{"compound": "bare (110) face of W", "system": "one impact of a neutral 15 eV Ar atom, incident along the normal, aimed at a point 0.1 Å from the middle of the widest gap between the top atoms, on a line that passes 1.57 Å from W at the top and 1.73 Å from W at the top, slab at 0 K", "method": "r²SCAN molecular dynamics", "remark": "not checked against measurements; one trajectory, not a mean", "final translational energy E_f of scattered Ar [eV]": 6.77, "final-to-initial energy ratio of scattered Ar [%]": 45.1, "off-normal exit angle of the reflected Ar projectile [degrees]": 3, "deflection angle of the reflected Ar from its incoming direction [degrees]": 177}